Computed values

* RbMnAtO6 [P312, no. 149]: r2SCAN energy above hull 126 meV/atom, density 4.98 g/cm³, formation energy with spin-orbit coupling -1.012 eV/atom
* Na2Tl2OBr2 [I4/mmm, no. 139]: r²SCAN+rVV10 distance to the next valence band 0.47 eV
* CrRhP [Pnma, no. 62]: r2SCAN largest spin moment within a sphere 3.14 μB, best other order less best altermagnet -53 meV per magnetic atom
* La3Ag2Al4 [C2/m, no. 12]: r2SCAN mean Bader charge (La) 1.34 e, mean Bader charge (Ag) -1.28 e, mean Bader charge (Al) -0.36 e
* CrNi5Ir2 [Pbam, no. 55]: r2SCAN mean Bader charge (Cr) 0.89 e, mean Bader charge (Ni) 0.08 e, mean Bader charge (Ir) -0.65 e
* Sr2PtZn3Sn4 [P-4m2, no. 115]: r2SCAN calculated band gap with spin-orbit coupling 0.00 eV
* Fe4Pt5Au [P4/mmm, no. 123]: r2SCAN formation energy -0.28 eV/atom
* MnCoP2 [P2_1/m, no. 11]: r2SCAN formation energy -0.53 eV/atom